r²SCAN+rVV10 run on Mn2AuI8 [C2/m], 197Au Mössbauer spectroscopy finished: nuclear quadrupole splitting of Au = 1.24 mm/s, electric field gradient Vzz at Au = 11.6 ×10²¹ V/m², Au quadrupolar asymmetry parameter ηQ = 0.11
DFT (r2SCAN) run on Ba8IrPdPt2 [Cmmm], 193Ir Mössbauer spectroscopy finished: nuclear quadrupole splitting of Ir = -0.70 mm/s, electric field gradient Vzz at Ir = -4.18 ×10²¹ V/m², Ir quadrupolar asymmetry parameter ηQ = 0.74
DFT (r2SCAN) run on Sc6FeIr5 [Immm] finished: unsigned on-site spin magnetic moment (Fe, w/ SOC) = 2.42 μ_B
r²SCAN with HSE06 band edges run on ferroelectric orthorhombic ZrO2, Ru on the Zr site finished: (+2/+1) thermodynamic transition level above the valence band edge = 1.01 eV, (+2/+1) thermodynamic transition level below the conduction band edge = 4.49 eV, (+1/0) thermodynamic transition level above the valence band edge = 2.23 eV, (+1/0) thermodynamic transition level below the conduction band edge = 3.27 eV, (0/−1) thermodynamic transition level above the valence band edge = 2.90 eV, (0/−1) thermodynamic transition level below the conduction band edge = 2.59 eV
DFT (r2SCAN) run on La2PdPtAu [P2_1/m] finished: electric field gradient Vzz at Pt = 33.8 ×10²¹ V/m², Pt quadrupolar asymmetry parameter ηQ = 0.63
DFT (r2SCAN) run on Sr2Au2Ga3 [C2/m] finished: Au quadrupolar coupling constant CQ (absolute value) = 310 MHz, max. NQR freq. (Au) = 179 MHz
r²SCAN with spin–orbit coupling run on Pr2Ti2O5S2 [I4/mmm] (remark: The undoped crystal's own electrons and holes change the coefficient by 10 μV/K or more up to 10¹⁸ per cm³ at 900 K, and the second set's often at heavier doping and lower temperature too. Those values hang on the gap, and on giving electrons and holes the same relaxation time. r2SCAN usually makes a gap too narrow. In the DFT code and without spin-orbit coupling, HSE06 gives these bands a gap of 2.05 eV) finished: intrinsic Seebeck coefficient at 600 K = 21 μV/K
HSE06 with spin–orbit coupling run on GeSiS3 [P2_1/c], negative charge carriers (e⁻) finished: Seebeck coefficient at 300 K and a carrier concentration of 1e+21 cm⁻³ = -19 μV/K
r²SCAN with spin–orbit coupling run on LaNiIrGe2 [I-4m2] finished: MAE density = 0.034 MJ/m³, magnetocrystalline energy = 0.019 meV per magnetic atom
r²SCAN with spin–orbit coupling run on VNi5Pt6 [Cmmm] finished: MAE density = 1.46 MJ/m³, magnetocrystalline energy = 0.24 meV per magnetic atom, anisotropy field = 11 T, magnetic hardness parameter √(K/(μ₀M_s²)) = 4.11, upper bound on (BH)_max = 22 kJ/m³
r²SCAN with spin–orbit coupling run on CrCo2Pd9 [P4/mmm] finished: m_orb(Cr) for M ∥ c = 0.019 μ_B, orbital magnetic moment of chromium with spins along the a axis = 0.011 μ_B, orbital magnetic moment of cobalt with spins along the a axis = 0.086 μ_B
r²SCAN with spin–orbit coupling run on Fe2Ni6Ga [C2/m] finished: MAE density = 0.32 MJ/m³, magnetocrystalline energy = 0.025 meV per magnetic atom, anisotropy field = 0.73 T, magnetic hardness parameter √(K/(μ₀M_s²)) = 0.57, upper bound on (BH)_max = 249 kJ/m³
r²SCAN with spin–orbit coupling run on FeCoNi6 [P4/mmm] finished: m_orb(Fe) for M ∥ c = 0.050 μ_B, m_orb(Co) for M ∥ c = 0.071 μ_B, orbital magnetic moment of iron with spins along the a axis = 0.053 μ_B, orbital magnetic moment of cobalt with spins along the a axis = 0.079 μ_B
DFT (r2SCAN) run on BaAuZn2Ga [Imm2] finished: Au quadrupolar coupling constant CQ (absolute value) = 377 MHz, max. NQR freq. (Au) = 195 MHz
DFT (r2SCAN) run on Cu3(TeO3)2Br2 [C2/m] finished: width of the magnon spectrum = 208 meV
r²SCAN with spin–orbit coupling run on NiRh2Se4 [C2/m] finished: m_orb(Ni) for M ∥ [1 0 −4] = 0.059 μ_B, m_orb(Rh) for M ∥ [1 0 −4] = 0.007 μ_B
r²SCAN with spin–orbit coupling run on FeNiPt [C2] finished: MAE density = 1.21 MJ/m³, magnetocrystalline energy = 0.15 meV per magnetic atom, anisotropy field = 2.4 T, magnetic hardness parameter √(K/(μ₀M_s²)) = 0.98, upper bound on (BH)_max = 317 kJ/m³
DFT (r2SCAN) run on amorphous Fe78B16C6 (remark: a learned potential made the glass) finished: Young modulus = 163.340 GPa
DFT (r2SCAN) run on Zr5GeSb3 [P6_3/mcm], neutral Sb vacancy defect, Sb-rich (remark: ends as Ge on Sb's site beside a vacancy of Ge) finished: change in total magnetization = 0.0 μ_B
r²SCAN+rVV10 run on tetragonal Ni2B(110)/cubic Ge(111) junction finished: interface dipole potential step ΔV = 0.62 eV
r²SCAN with spin–orbit coupling run on Cu10Mn2Sb4S13 [I-42m] finished: m_orb(Mn) for M ∥ c = 0.004 μ_B, orbital magnetic moment of manganese with spins along the a axis = 0.007 μ_B
DFT (r2SCAN) run on PtAu2Sn2Sb2 [C2/m], 197Au Mössbauer spectroscopy finished: nuclear quadrupole splitting of Au = 0.60 mm/s, electric field gradient Vzz at Au = 5.50 ×10²¹ V/m², Au quadrupolar asymmetry parameter ηQ = 0.42
DFT (r2SCAN) run on Ni5SbAs [P4/mmm] finished: Pugh ratio (K/G) = 3.21, speed of sound (transverse waves) = 2.47 km/s, average elastic wave velocity vm = 2.78 km/s, characteristic Debye temperature Θ = 354 K
HSE06 with spin–orbit coupling run on NaZnAs [P4/nmm] finished: undoped a-axis Seebeck coefficient at 600 K = -421 μV/K, undoped a-axis Seebeck coefficient at 900 K = -254 μV/K, Seebeck coefficient Sc of the undoped material at 600 K = -889 μV/K, Seebeck coefficient Sc of the undoped material at 900 K = -616 μV/K
DFT (r2SCAN) run on Y2NiAuGa4 [Amm2], 197Au Mössbauer spectroscopy finished: nuclear quadrupole splitting of Au = 1.22 mm/s, electric field gradient Vzz at Au = 11.5 ×10²¹ V/m², Au quadrupolar asymmetry parameter ηQ = 0.15
r²SCAN+rVV10 run on monoclinic NbSe3(001)/orthorhombic GeAsSe(001) junction finished: smallest cross-interface atomic separation = 3.35 angstrom, interface dipole potential step ΔV = 0.13 eV
r²SCAN with spin–orbit coupling run on Ag4HgGe2S7 [Cc], mobile holes (h⁺) (remark: The undoped crystal's own electrons and holes change the coefficient by 10 μV/K or more up to 10¹⁹ per cm³ at 900 K, and the second set's often at heavier doping and lower temperature too. Those values hang on the gap, and on giving electrons and holes the same relaxation time. r2SCAN usually makes a gap too narrow. HSE06 gives these bands a gap of 1.62 eV) finished: Seebeck coefficient at 300 K and a carrier concentration of 1e+21 cm⁻³ = 40 μV/K
DFT (r2SCAN) run on CaZrSi2O7 [C2] finished: root-mean-square displacement of calcium atoms along a at 298 K = 0.097 angstrom, u_rms(Ca) along b at 298 K = 0.072 angstrom, root mean square atomic displacement (Ca, ∥ c, 298 K) = 0.130 angstrom, root-mean-square displacement of zirconium atoms along a at 298 K = 0.060 angstrom, u_rms(Zr) along b at 298 K = 0.059 angstrom, root mean square atomic displacement (Zr, ∥ c, 298 K) = 0.061 angstrom
DFT (r2SCAN) run on Ti3Fe2Sn3 [P-62m] finished: mean atomic spin moment of iron including its induced spin density = 1.12 μ_B
r²SCAN with HSE06 band edges run on BaZnO2 [P3_121], K on the Ba site, at the allowed chemical potentials that minimize its formation energy finished: defect formation energy at mid-gap = -0.05 eV
HSE06 with spin–orbit coupling run on CuHg2GaTe4 [I-42m], mobile holes (h⁺) finished: Seebeck coefficient at 900 K and a carrier concentration of 1e+18 cm⁻³ = -45 μV/K, Seebeck coefficient at 900 K and a carrier concentration of 1e+19 cm⁻³ = 345 μV/K, Seebeck coefficient at 900 K and a carrier concentration of 1e+20 cm⁻³ = 205 μV/K, Seebeck coefficient at 900 K and a carrier concentration of 1e+21 cm⁻³ = 75 μV/K
DFT (r2SCAN) run on amorphous W64Ta36 (remark: a learned potential made the glass; the density missed its lab check) finished: Young modulus = 170.988 GPa